Computed values

We ran LC-ωPBE-D3(BJ)/SMD//B3LYP-D4 on Si–N bond cleavage in the silicon oxynitride cluster model Si(OSiH3)2(NH2)-NHSiH3 by HF2⁻ in aqueous solution (3 added explicit waters, c(etchant) = 1 mol/L, along the associative path) (remark: this method missed its lab check; the change with temperature is unreliable; probably overstates the barrier, as another protonated group would leave first; ωB97M-V's Si-N barriers are far below those from measured etch rates) and found that its common logarithm of the transition-state theory (TST) rate per bond per second in 1 molar etchant at 80 °C is 4.9.
We ran PBE0-D3(BJ)/SMD//B3LYP-D4 on the aqueous-phase attack of the HF2⁻ ion that cleaves the Si–N bond of Si(NH2)2F-NHSiH3 (a cluster representing silicon nitride) (4 added explicit waters, c(etchant) = 1 mol/L, along the associative path) (remark: this method missed its lab check; the change with temperature is unreliable; probably overstates the barrier, as another protonated group would leave first; another path, with a much lower barrier, may be taken instead; ωB97M-V's Si-N barriers are far below those from measured etch rates) and found that its common logarithm of the transition-state theory (TST) rate per bond per second in 1 molar etchant at 80 °C is 5.0.